zinc-blende gallium arsenide (space group No. 216), N incorporated on the As sublattice complexed with S incorporated on the As sublattice (N_As–S_As), charge 0, spin 1/2, about Cs symmetry, nucleus: Ga with 1 N at 2.08 Å, 2 As at 2.55 Å and 1 S at 2.72 Å, with the most spin by HSE06 hybrid DFT (remark: this charge is never the stable one; probably depends on the cell's size; the isotropic part lacks core polarization) => principal ⁶⁹Ga hyperfine value (smallest in size) 2535 MHz, principal ⁶⁹Ga hyperfine value (middle in size) 2547 MHz, principal ⁶⁹Ga hyperfine value (largest in size) 2598 MHz
wurtzite gallium nitride (space group No. 186), Mg incorporated on the Ga sublattice complexed with P incorporated on the N sublattice (Mg_Ga–P_N), charge 0, spin 1/2, about C3v symmetry, nucleus: Ga with 4 N at 1.93 to 1.98 Å, 4.92 Å from the atom with the most spin, mean of 3 alike by HSE06 hybrid DFT (remark: rough, as it's sensitive to the k-mesh; the isotropic part lacks core polarization) => principal ⁶⁹Ga hyperfine value (smallest in size) -0.63 MHz, principal ⁶⁹Ga hyperfine value (middle in size) -8.55 MHz, principal ⁶⁹Ga hyperfine value (largest in size) -8.66 MHz
beta-gallium(III) oxide, Sn incorporated on the Ga sublattice complexed with a native O interstitial (Sn_Ga–Oᵢ), charge 0, spin 1/2, on the Ga site with 6 O at a mean 2.00 Å, about C1 symmetry, nucleus: Ga with 6 O at 1.93 to 2.10 Å, 2.77 Å from the atom with the most spin by HSE06 hybrid DFT (remark: this charge is never the stable one; the isotropic part lacks core polarization) => principal ⁶⁹Ga hyperfine value (smallest in size) -15.9 MHz, principal ⁶⁹Ga hyperfine value (middle in size) -16.6 MHz, principal ⁶⁹Ga hyperfine value (largest in size) -17.4 MHz
α-quartz silica (space group No. 154), Ga incorporated on the Si sublattice complexed with Mg incorporated on the Si sublattice (Ga_Si–Mg_Si), charge 0, spin 1/2, about C1 symmetry, nucleus: Ga with 4 O at 1.74 to 2.21 Å, part of the defect, 3.55 Å from the atom with the most spin by HSE06 hybrid DFT (remark: the isotropic part lacks core polarization) => principal ⁶⁹Ga hyperfine value (smallest in size) 0.19 MHz, principal ⁶⁹Ga hyperfine value (middle in size) -0.80 MHz, principal ⁶⁹Ga hyperfine value (largest in size) -0.80 MHz